Calculated properties

Task: estimate the r²SCAN result for interstitial O at the asymmetric 35.4° grain boundary (1 -4 1)/(-11 -4 5) (Σ27) in bcc W (site ranked 3 of 88 from the most stable by a learned potential, 0.78 solute atoms per nm²) (remark: not checked against measurements).
Answer: impurity segregation energy from the most stable site in the tungsten bulk (negative if the impurity is bound) -3.31 eV